Calculated properties

C6H4N2O4 (space group P21/c), at 4.5 GPa by r2SCAN+D3(BJ) → calculated minimum vertical band gap 2.329 eV